Simulation summary

Q: What does r2SCAN on HSE06 geometries give for a phosphorus atom occupying a gallium lattice site in zinc-blende AsGa (charge +1, spin 1/2, about C3v symmetry, nucleus: As with 4 Ga at 2.45 to 2.47 Å, 4.0 Å from the atom with the most spin, mean of 3 alike)?
A: The quadrupole coupling eQVzz/h of ⁷⁵As is 13.8 MHz and the net spin on the atom (in its Voronoi cell) is 0.007 electrons.